DFT results

formula, symmetry, system, functional, "d_min(P–Zn), q = 0 [Å]", displacement of P from the lattice site in charge state 0 [Å]
ordered Mg₀.₅Zn₀.₅Se, "P4̄m2, no. 115", "phosphorus substituting for selenium, an ordered alloy", HSE06, 2.34, 0.13